Computed values

1. diffusion of H along the fcc Ir Σ5 (310)[001] symmetric tilt GB: GGA-PBEsol (remark: the same calculation in r2SCAN missed its lab check) H_i migration barrier, [001] direction 0.28 eV, H_i migration barrier, [1$\bar{3}$0] direction 0.08 eV
2. diffusion of H along the fcc Al Σ5 (310)[001] symmetric tilt GB: GGA-PBEsol (remark: the same calculation in r2SCAN missed its lab check) H_i migration barrier, [001] direction 0.17 eV, H_i migration barrier, [1$\bar{3}$0] direction 0.23 eV
3. diffusion of H along the fcc Au Σ5 (310)[001] symmetric tilt GB: GGA-PBEsol (remark: the same calculation in r2SCAN missed its lab check) H_i migration barrier, [001] direction 0.11 eV, H_i migration barrier, [1$\bar{3}$0] direction 0.20 eV